{"formula": "La7Ir3", "sg": "P63mc", "xc": "GGA-PBE", "mass density [g/cm³]": 8.64, "decomposition energy (negative if stable) [meV/atom]": -12, "crystal binding energy relative to isolated atoms [eV per atom]": 5.73, "DOS at the Fermi level [per eV per atom]": 1.22}